DFT results

| compound | space group | case | functional | result |
|---|---|---|---|---|
| VTaGe4 | C2/m | at 5 GPa | PET-MAD-S 1.6 (machine-learned potential) | volume per atom 14.7 Å³ per atom |
| Al$_{4}$Cu$_{2}$NiCoPt$_{2}$ | Cm | - | HSE06 | density of states N(E) averaged over approximately E$_{F}$ ± 0.4 eV 0.399 states/eV per atom; formation energy referenced to the P3m1 phases of PtNiCuAl$_{2}$ and PtCoCuAl$_{2}$ -0.924 meV/atom |
| GaCaSi | Pmmm | - | MACE-MPA-0 (machine-learned potential) | E$_{form}$ -0.45 eV/atom |
| ordered Cd$_{0.2}$Zn$_{0.8}$O | R3m | +2% biaxial strain in the (0001) plane | MACE-MPA-0 (machine-learned potential) | lowest zone-center optical phonon frequency (negative if imaginary) 42.54 1/cm |